Calculated properties

formula & symmetry & theory & energy above the convex hull [meV atom⁻¹] & cohesive energy per atom [eV per atom] & ρ$_{calc}$ [g/cm3] \\
\hline
C$_{14}$H$_{8}$Br$_{2}$ & C2/c & r2SCAN+rVV10 & 164 & 5.36 & 2.12 \\